With rev-vdW-DF2, we obtain for an overlayer of AlCl on Al-terminated Al3Ti(110) (periodic surface cell of 1.4 square nanometres) (remark: not checked against measurements; at best metastable in rev-vdW-DF2; lies above a mixture of thinner and denser layers in rev-vdW-DF2) a mean adsorption energy (per adsorbate, negative for favorable adsorption) at a surface density of 4.3 nm⁻² of -1.97 eV. With LDA on r2SCAN+rVV10 geometries, we obtain for a free-standing HfO2 slab (parent phase: tetragonal P42/nmc, orientation: (101), cation layers: 6) (planes indexed in a 3.6 Å × 3.6 Å × 5.2 Å cell, no surface passivation, 2 substitutional Lu (Hf site, 2nd cation layer) and 1 vacant O site per 45 Å² cell) (remark: the same calculation in r2SCAN+rVV10 missed its lab check; the doped film is only metastable; includes the doped film's leaving its phase with the dopants in the middle) a segregation energy from the film's middle (negative if favorable) of -0.245 eV per Lu. With HSE06 on r2SCAN geometries, we obtain for an In atom (bonded to 6 O; to 5 O without the defect; 3.57 Å from the defect) at interstitial H (charge -1; as H on metal; nearest metals In at 1.8 Å, In at 2.1 Å, Ga at 3.3 Å, Zn at 3.4 Å and In at 3.6 Å) in In-Ga-Zn oxide (amorphous, 2:2:1 metal atomic ratio) (remark: such values missed their lab check, which had only other elements; a learned potential made the glass; usually not the lowest form at this charge) a QCC C_Q for In-115 of -331 MHz. With r2SCAN, we obtain for In diffusion along the Σ5 (210)[001] symmetric tilt grain boundary in fcc Cu (remark: this method missed its lab check) a substitutional indium energy relative to the most stable indium state there of 0.06 eV, a relative stability of the In_Cu–V_Cu pair (energy above the most stable In state there) of 0.00 eV and an energy of interstitial or interstitialcy In above the most favourable In configuration there of 0.34 eV.